Computed values

Within LAK on r²SCAN geometries, an O atom (bonded to 1 In and 3 Ga; 3.68 Å from the defect) at an O vacancy holding two H (charge +2; as one H on metal and a hydroxyl; the missing O was bonded to 3 In and 1 Zn; nearest metals In at 2.1 Å, In at 2.1 Å, In at 2.6 Å, Zn at 2.7 Å and Ga at 3.2 Å) in a-InGaZnO$_{4}$ model prepared by cooling at 3 K/ps (remark: such values missed their lab check; a learned potential made the glass) is found to have a quadrupole coupling C_Q of ¹⁷O of -2.53 MHz.